With r2SCAN meta-GGA, we obtain for CrCoZn2 (space group P4mm) a total magnetic moment per atom of 0.00 μB/atom.
With r2SCAN+U+rVV10, we obtain for CoCuRbBr5 (space group C2/c, monoclinic) a total magnetic moment per atom of 0.00 μB/atom.
Calculations on Na2VO8P2 (space group P2_1/c, monoclinic) with r2SCAN+U yield a total magnetic moment per atom of 0.04 μB/atom.
Calculations on Np2Rb5F12 (space group P-1, triclinic) with r2SCAN+U yield a total magnetic moment per atom of 0.37 μB/atom.
Calculations on CoRb2Br4 (space group Pnma, orthorhombic) with r2SCAN+U+rVV10 yield a total magnetic moment per atom of 0.00 μB/atom.
With r2SCAN meta-GGA, we obtain for Co6FeGe3 (space group P2_1/m, monoclinic) a total magnetic moment per atom of 1.16 μB/atom.
With r2SCAN meta-GGA, we obtain for AlFe2Zr2 (space group Immm, orthorhombic) a total magnetic moment per atom of 0.00 μB/atom.
With r2SCAN meta-GGA, we obtain for Hf2SrF11 (space group Ibam, orthorhombic) a total magnetic moment per atom of 0.07 μB/atom.
With r2SCAN+U, we obtain for VGa2NiO6 (space group C2/c, monoclinic) a total magnetic moment per atom of 0.00 μB/atom.
With r2SCAN+rVV10, we obtain for EuFrPS4 (space group P2_1/m, monoclinic) a total magnetic moment per atom of 1.00 μB/atom.
Calculations on PdCo2Y6 (space group Immm, orthorhombic) with r2SCAN meta-GGA yield a total magnetic moment per atom of 0.06 μB/atom.
Calculations on Ti2RbCl8 (space group P-1, triclinic) with r2SCAN+U+rVV10 yield a total magnetic moment per atom of 0.09 μB/atom.
With r2SCAN meta-GGA, we obtain for CrW3B4 (space group Amm2, orthorhombic) a total magnetic moment per atom of 0.23 μB/atom.
With r2SCAN meta-GGA, we obtain for Pt12NiMn3 (space group P4/mmm, tetragonal) a total magnetic moment per atom of 0.96 μB/atom.
With r2SCAN+rVV10, we obtain for ReCl5 (space group P2_1/c, monoclinic) a total magnetic moment per atom of 0.33 μB/atom.
With r2SCAN meta-GGA, we obtain for GdB6O12H3 (space group R3c, rhombohedral) a total magnetic moment per atom of 0.32 μB/atom.